Within r2SCAN+rVV10, SF6 adsorbed on bare Cu(100) (coverage 0.99 per nm², intact) (remark: at best metastable, as a reacted form is lower in r2SCAN+rVV10) is found to have a shortest nonbonded distance from F of the adsorbed species to Cu of the substrate surface of 2.99 Å and a maximum change in S–F bond length upon adsorption of 0.007 Å.